Formula & System & Method & Remark & min. nonbonded d(Xe···B), Xe in adsorbate, B in surface [Å] & Largest adsorption-induced change in Xe-F bond length [Å] \\
\hline
XeF2 on free-standing single-layer h-BN & intact molecule, surface coverage 0.74 nm^-2 & r2SCAN+rVV10 & at best metastable, as a reacted form is lower in r2SCAN+rVV10 & 3.52 & 0.005 \\